## O-vacancy defect close to the HfO<sub>2</sub>-on-GaAs(001) interface (GaAs termination: Ga), 0.1 Å into the GaAs from interface 1, the upper cation-terminated (001) face of GaAs against HfO2, total charge +1, reaction: H in the O vacancy → the vacancy + H on a nearby anion
r2SCAN + transition-state theory with a kT/h prefactor results
remark: one path at one site in one model; not checked against measurements
log₁₀ of the forward reaction rate (s⁻¹) including zero-point energy at 125 °C: -5.0
log₁₀ of the forward reaction rate (s⁻¹) including zero-point energy at 400 °C: 2.5
zero-point-corrected log10 of the reverse reaction rate in s⁻¹ at 125 °C: 1.5
zero-point-corrected log10 of the reverse reaction rate in s⁻¹ at 400 °C: 6.4

## gas-phase formation of Al(CH<sub>3</sub>S)(CH<sub>3</sub>)Cl and CH<sub>4</sub> from Al(CH<sub>3</sub>)<sub>2</sub>Cl and CH<sub>3</sub>SH by protonolysis
r2SCAN-D4//ωB97X-D3(BJ) results
remark: the same calculation in ωB97M-V missed its lab check on activation energies
enthalpy of activation at 298 K (singlet pathway, from separated reactants): -7.2 kJ mol⁻¹

## nickel monosilicide [Pnma], randomly placed Mg atoms on Si sites, defect-to-lattice-site ratio 12.0:100, corresponding to 24% of the silicon positions
r2SCAN on PBEsol geometries results
remark: a cell changed shape, which a film might not allow
electronic density of states at the Fermi energy, N(E<sub>F</sub>): 0.30 states/(eV atom)

## aqueous cleavage of the In-O bond of In(OH)2(H2O)-OSn(OH)3 (a cluster model of an oxide of In, Ga, Zn or Sn, such as IGZO or ITO) by H2O2 (keeping its O-O bond), 3 additional explicit water molecules, 1 M etchant, pathway in which the metal first binds the incoming group
ωB97M-V/SMD//B3LYP-D4 results
remark: this method missed its lab check; the metal has fewer neighbors than in many solids, so may react far more easily than its film; the metal may hold too few waters; ωB97M-V's barriers on metals are below measured ones; forms with a further bridge, which can be much lower, were left out
Gibbs energy of activation at 25 °C taken as the largest increase from the reactants or any preceding minimum: 52.2 kJ mol⁻¹
log₁₀(k<sub>TST</sub>/s⁻¹) per bond (25 °C, [etchant] = 1 M): 3.6

## single layer of SnS-type SiSe, diagonally displaced polar state, full cell relaxation
LDA results
remark: not checked against measurements; the gap closes away from the polar form, so it's sensitive to the k-mesh; the gap closes, so it's sensitive to the k-mesh
energy relative to the polar phase: 14.39 meV per 4-atom cell

## the aqueous oxidation of the In-P bond of InCl2(H2O)-PH2 (a cluster model of InP) by Br2, 3 further explicit waters, etchant at 1 mol/L, multistep oxidation
LC-ωPBE-D3(BJ)/SMD//B3LYP-D4 results
remark: this method missed its lab check; includes the metal's uptake of water; the metal may hold too few waters
reactant-complex free energy at 25 °C, referenced to the free reactants: 10.0 kJ mol⁻¹

## amorphous SiO2 on rutile SnO2(101), Si atom (bonded to 5 O at 1.61 to 1.96 Å; 1.3 Å into the amorphous SiO2 from the interface) in a stack
r2SCAN ΔSCF on HSE06 geometries results
remark: atoms' shifts narrowly missed their lab check; one small model of the interface; the frozen core made Si's shifts 12% too large in test molecules
ΔE<sub>B</sub>(Si 2p) referenced to the average line position inside the a-SiO<sub>2</sub> layer: 0.16 eV

## non-crystalline In–Ga–Zn oxide with [In]:[Ga]:[Zn] = 3:2:1, O atom (bonded to 2 In and 1 Ga; to 2 In and 2 Ga without the defect; 3.08 Å from the defect) at an O vacancy holding one H (charge -1; as H on metal; the missing O was bonded to 1 In, 2 Ga and 1 Zn; nearest metals Ga at 1.8 Å, In at 1.9 Å, Ga at 2.3 Å, Zn at 2.3 Å and Ga at 3.5 Å)
r2SCAN results
remark: such values missed their lab check; a learned potential made the glass; metals trap two of the electrons, and in HSE06 such forms are almost never as stable as charge +1
nuclear quadrupole coupling constant C_Q of ¹⁷O: 1.60 MHz
η (EFG): 0.42

## one Cu atom filling a single Ti vacancy 0.8 Å beneath the Si/Ti-terminated (210) facet of TiSi, b < c < a setting
rev-vdW-DF2 results
signed vertical distance of Cu above the clean slab's top atoms: -0.89 Å
Cu displacement from the ideal lattice site: 0.11 Å
r(Cu–nearest Si): 2.44 Å
q<sub>Bader</sub>(Cu): -0.04 e
max. host atom displacement: 0.07 Å

## amorphous InGaZnO<sub>4</sub> surface at a coverage of 6.9 OH per nm², N atom (in C12H29N3Ta; bonded to 2 C and Ta) of the adsorbed product of the step O-H* + Ta(NtBu)(NEt2)3 → O-Ta(NtBu)(NEt2)2* + HNEt2, coverage 0.86 × 10¹⁴ cm⁻²
PBEsol ΔSCF on r2SCAN+rVV10 geometries results
remark: its lab check passed, but had no case like this; one small patch, and a learned potential made the glass; the surface is metastable, as it has a lower form; the product may have lower forms
binding energy E<sub>b</sub> of the nitrogen 1s level with respect to the vacuum level of the surface without adsorbates (calibrated to one measured line): 402.39 eV

## SiH<sub>2</sub>I adsorbed on Si-terminated MnP-type RhSi(011) (axes b < a < c) precovered with 8.2 I per nm², A = 1.58 nm²
RPBE//rev-vdW-DF2 results
remark: the same calculation in rev-vdW-DF2 missed its lab check on clean surfaces; the layer rearranges into a higher form than its reference, and a lower one may exist; an adsorbed state may be short-lived
E<sub>form</sub> (ref. SiH<sub>4</sub>(g), HI(g), H<sub>2</sub>(g)): 1.20 eV
adsorption energy penalty vs. the clean surface (positive = weaker binding): 2.66 eV

## reaction Ru(EtCp)2* + O* → Ru(EtCp)* + cyclo[C(CH2CH3)CHCH(O)CHCH]* on Ru(10-11)
harmonic transition-state theory on optB88-vdW//rev-vdW-DF2 results
remark: the same calculation in rev-vdW-DF2 missed its lab check on barriers; only an estimate, as no saddle converged
log10 of the forward rate constant in s⁻¹ at 200 °C, per site at unit coverages: -3.3
log10 of the forward rate constant in s⁻¹ at 300 °C, per site at unit coverages: -0.3
log10 of the forward rate constant in s⁻¹ at 400 °C, per site at unit coverages: 1.8
lg(k<sub>rev</sub>/s⁻¹) at 300 °C, site-normalised, unit coverages: -15.7

## adsorbed CH<sub>3</sub>I on the silicon-terminated (210) surface of HfSi (indexed with b < c < a)
detailed balance with unit sticking on r2SCAN+rVV10//rev-vdW-DF2 results
remark: the same calculation in rev-vdW-DF2 missed its lab check on binding energies
log10 of the rate constant for desorption in s⁻¹ at 200 °C: 4.7
log10 of the rate constant for desorption in s⁻¹ at 300 °C: 6.5
log10 of the rate constant for desorption in s⁻¹ at 400 °C: 7.7

## tetragonal SrTiO3 [I4/mcm], Co on Ti's site, net spin 1 μB at charge 0 and 2 μB at charge -1, in a metastable form at charge -1
r2SCAN results
remark: the spin is unsure; a lower electronic state was found; depends on the cell's size; may include a distortion of the host itself
mass-weighted lattice relaxation ΔQ between the 0 and -1 charge states: 2.77 amu^½ Å
peak atomic displacement for the 0/-1 charge-state pair: 0.17 Å

## the reaction Ir(EtCp)(cod)(g) + 30 HCOOH(g) → Ir(s) + 45 CO(g) + 51/2 H2(g) + 15 H2O(g), cod: 1,5-cyclooctadiene
ωB97M(2) with measured sublimation enthalpies results
remark: the same calculation in ωB97M-V missed its lab check
heat of reaction at 298 K (ΔH): 28.65 eV

## SiO<sub>2</sub>(101) (α-cristobalite, 4.9 single silanols/nm²), band of the Si-O stretch of OH bonded to Hf and Si (one mode per cell) at the reacting site after the step O-H* + Hf(OEt)4 → O-Hf(OEt)3* + EtOH, simulation cell of 1.6 nm²
r2SCAN+rVV10 results
remark: such values missed their lab check in r2SCAN+rVV10; the product may have lower forms
vibrational frequency in the harmonic approximation: 886 cm⁻¹
harmonic frequency with H replaced by D: 882 cm⁻¹

## amorphous Ga-Zn-O with Ga:Zn = 2:1, Ga atom (bonded to 4 O at 1.80 to 1.88 Å) (the lower in coupling of 2 such), sample 4, generated by quenching, no defect introduced
r2SCAN results
remark: such values missed their lab check; a learned potential made the glass
⁷¹Ga quadrupole coupling C_Q (eQV_zz/h): -10.6 MHz
η (EFG): 0.18

## amorphous GeS<sub>2</sub> network, reaction Ge-S + HCl → Ge-Cl + H-S of one molecule with one Ge-S bond, one scissile bond of 2.35 Å selected for a low-lying transition state, with 2 S around the target Ge and 2 Ge around the leaving S, whose other bond is at 83° to it
rev-vdW-DF2 on r2SCAN+rVV10 geometries results
remark: the same calculation in r2SCAN+rVV10 missed its lab check on reaction energies; a learned potential made the glass; the attacked bond doesn't fully break
energy of the product minus that of the free molecule plus the empty glass: -0.68 eV

## non-crystalline In–Ga–Zn oxide with [In]:[Ga]:[Zn] = 2:3:1, Ga atom (bonded to 5 O; to 4 O without the defect; 3.49 Å from the defect) at interstitial H (charge +1; as a hydroxyl; nearest metals Zn at 2.3 Å, Zn at 2.4 Å, Ga at 2.4 Å, Ga at 2.5 Å and In at 3.0 Å)
r2SCAN results
remark: such values missed their lab check; a learned potential made the glass
⁷¹Ga quadrupole coupling C_Q (eQV_zz/h): 14.9 MHz
η (EFG): 0.44

## amorphous form of In<sub>2</sub>O<sub>3</sub>, 72 In atoms, sample 7, generated by quenching, no defect introduced
r2SCAN results
remark: such values missed their lab check, which had only other elements; a learned potential made the glass
mean absolute ¹¹⁵In quadrupolar coupling constant C_Q over all sites: 203 MHz
mean indium-115 quadrupolar coupling magnitude C_Q for the 6 atoms with 4 oxygen nearest neighbours: 250 MHz
mean indium-115 quadrupolar coupling magnitude C_Q for the 32 atoms with 5 oxygen nearest neighbours: 226 MHz
mean indium-115 quadrupolar coupling magnitude C_Q for the 34 atoms with 6 oxygen nearest neighbours: 174 MHz

## rocksalt lead monoselenide, gold interstitial defect
r2SCAN+rVV10 results
Q<sub>Bader</sub>(Au), q = +1: -0.17 e

## bare θ-TaN(0001), ending in Ta, O atom (in C2H5O; bonded to C, and to 3 Ta of the surface) of reacted EtOH (split into C2H5O (on Ta) and H (on Ta)), coverage 1.12 per nm²
PBEsol ΔSCF on r2SCAN+rVV10 geometries results
remark: its lab check passed, but had no case like this; the surface is metastable, as it has a lower form; other products may be lower
O 1s BE (vs. E<sub>F</sub>, one-point calibration to experiment): 532.74 eV

## reaction HCOOH* → CHOH* + O* on Rh(111) precovered with 1.3 hfac per nm², 1.57 nm² cell, hfac: hexafluoroacetylacetonate
rev-vdW-DF2 results
remark: the barrier may be too high, as the path starts above the reactants' lowest state
O-C separation at the saddle point for the dissociating bond: 1.99 Å
abs(ν<sub>imag</sub>) at the TS, rigid slab: 400 cm⁻¹
Bader charge on the adsorbate in the transition state (net): -0.44 e
zero-point vibrational energy correction to the forward reaction barrier: -0.05 eV

## monoclinic hafnium dioxide [P2<sub>1</sub>/c], complex formed by lutetium on the hafnium site and an oxygen monovacancy, O site type: 3 × Hf at mean 2.08 Å, spin polarization 1 μB at q = 0 and 0 μB at q = -1
HSE06 results
charge-state transition level (−/0) referenced to the VBM: 4.54 eV
charge-state transition level (−/0) under the CBM: 1.18 eV

## pyridine adsorbed on hydroxylated α-Al2O3(0001), with 5.1 terminal OH and 5.1 bridging OH per nm², molecularly adsorbed at 0.73 per nm²
r2SCAN+rVV10 results
remark: a bond of the surface opens
length of the shortest adsorbate-to-surface N-Al bond: 2.01 Å
largest adsorption-induced change in C-N bond length: 0.011 Å

## zinc monoxide, nitrogen interstitial defect, charge 0, spin 1/2, about Cs symmetry, nucleus: O with 4 Zn at 1.95 to 1.98 Å, 2.99 Å from the atom with the most spin, mean of 2 alike
HSE06 results
Fermi contact hyperfine coupling a<sub>iso</sub> of ¹⁷O: -5.10 MHz
uniaxial hyperfine constant b of the oxygen-17 nucleus (A∥ = a + 2b): -1.40 MHz
¹⁷O quadrupole coupling constant: 1.15 MHz
quadrupole asymmetry parameter: 0.57
∫(ρ↑ − ρ↓) dV over the atom's Voronoi cell: 0.007 electrons
N<sub>s</sub>↑ − N<sub>s</sub>↓ in the atom's PAW sphere: 0.001 electrons

## single fluorine adatom on a bare RuAl(110) surface
transition-state theory on r2SCAN+rVV10 with rev-vdW-DF2's prefactor results
remark: this method missed its lab check on barriers; the slab's magnetism may be an artefact; only a scale, as the barrier is under 3 kT
surface-diffusion hop rate per path, lowest-barrier direction, 25 °C: 3.4e+11 s⁻¹
surface-diffusion hop rate per path, lowest-barrier direction, 100 °C: 5.1e+11 s⁻¹
surface-diffusion hop rate per path, lowest-barrier direction, 250 °C: 8.1e+11 s⁻¹
surface-diffusion hop rate per path, lowest-barrier direction, 400 °C: 1.1e+12 s⁻¹

## amorphous In-Ga-Zn oxide (In:Ga:Zn = 3:1:2), In atom (bonded to 5 O and 1 H; to 6 O without the defect; 1.90 Å from the defect) at an O vacancy with one H 3.6 Å away (charge -1; as H on metal; the missing O was bonded to 3 In and 1 Ga; the metals nearest to the vacant site are Zn at 1.5 Å, Ga at 1.6 Å, In at 2.5 Å, Zn at 2.8 Å and Zn at 3.5 Å)
HSE06 on r2SCAN geometries results
remark: such values missed their lab check, which had only other elements; a learned potential made the glass; it may ionize in a larger cell; metals trap two of the electrons, and in HSE06 such forms are almost never as stable as charge +1
¹¹⁵In quadrupolar coupling constant C_Q: 270 MHz

## wurtzite AlN [P63mc], Zr on Al's site next to interstitial H, charge 0, Cs symmetry, local vibrational mode: the 2nd highest of 3
HSE06 at r2SCAN's lattice results
vibrational frequency in the harmonic approximation: 1452 cm⁻¹

## Si_db (back-bonded to two Si and one O) in the vicinity of the interface of HfO<sub>2</sub>/SiO<sub>2</sub> on a Si(001) substrate (model no. 2), 0.5 Å into the Si from interface 1, the upper (001) face of Si against SiO2, total charge -1, reaction: Si-H + H in a bond of the channel → bare Si + H2
HISS results
remark: one path at one site in one model; the bonds that change differ from those named; an end point may not be fully relaxed; the reactants have a lower arrangement; the products have a lower arrangement; the same calculation in HSE06 missed its lab check
reaction energy: 0.26 eV

## amorphous In-Zn-O with In:Zn = 5:1, O atom (bonded to 3 In and 1 Zn; to 3 In without the defect; 2.93 Å from the defect) at interstitial H (charge -1; as a hydroxyl; nearest metals In at 2.6 Å, In at 2.6 Å, In at 2.7 Å, Zn at 2.9 Å and In at 2.9 Å)
LAK on r2SCAN geometries results
remark: such values missed their lab check; a learned potential made the glass; it may ionize in a larger cell; metals trap two of the electrons, and in HSE06 such forms are almost never as stable as charge +1; includes a lasting rearrangement of the glass
nuclear quadrupole coupling constant C_Q of ¹⁷O: -1.81 MHz

## fluorite calcium difluoride, complex formed by oxygen on the fluorine site and yttrium on the calcium site, most favourable atomic arrangement for each defect charge
HSE06 results
remark: the supercell may bias an open shell's anisotropy; not checked against measurements
CTL (+1/0) referenced to the valence band edge, cell volume changed hydrostatically by -1.5%: 3.155 eV
CTL (+1/0) referenced to the valence band edge, cell volume changed hydrostatically by +1.5%: 3.186 eV
charge transition level ε(+1/0) relative to the VBM at -2% biaxial strain in the (001) plane, most favorable defect orientation: 3.120 eV
charge transition level ε(+1/0) relative to the VBM at +2% biaxial strain in the (001) plane, most favorable defect orientation: 3.161 eV
thermodynamic transition level (+1/0) relative to the valence band maximum, uniaxial stress along [110] giving -1% strain, energetically preferred orientation: 3.164 eV
thermodynamic transition level (+1/0) relative to the valence band maximum, uniaxial stress along [110] giving +1% strain, energetically preferred orientation: 3.173 eV